First-principles data

Calculations on CdFeCl14 (P1) with r2SCAN+rVV10 yield an average Bader volume per Cd atom of 18.0 Å3, an average Bader volume per Fe atom of 11.1 Å3 and an average Bader volume per Cl atom of 29.2 Å3.